Simulation summary

compound  theory  remark  result
Fm-3m SrF2(110) on Fddd Sc2Te3(001)  r2SCAN+rVV10 with HSE06 band edges  -  valence band lineup (film measured from the substrate) -6.44 eV; conduction band lineup (film measured from the substrate) 2.30 eV
Yb3Si5 contact on InGaAs2 (110)  r2SCAN with HSE06 band edges  this method failed a lab check: a barrier's change between two contacts on one III–V crystal; this method failed a lab check: a barrier's change between two nitrides or other such compounds on Si or Ge  electron barrier height -0.30 eV; hole barrier height 0.82 eV